Simulation summary

| Crystal | System | Functional | Remark | Ionisation energy [eV] |
|---|---|---|---|---|
| Ga2TeSe | sheet, two layers, turned 180°, Se over Ga | rev-vdW-DF2 | doubtful | 5.0 |